{"formula": "SnH₃Cl", "sg": "No. 36", "xc": "r²SCAN+D3(BJ)", "theoretical minimum vertical band gap [eV]": 5.046}
{"formula": "RuCuAl₄", "sg": "No. 123", "case": "(001) biaxial strain, ε∥ = +2.25%, ε⊥ = 0", "xc": "r2SCAN meta-GGA", "average nearest-neighbour interatomic distance [Å]": 2.543, "smallest first-neighbour distance of aluminum [Å]": 2.539, "distance from Al to its farthest first-shell neighbor [Å]": 2.563}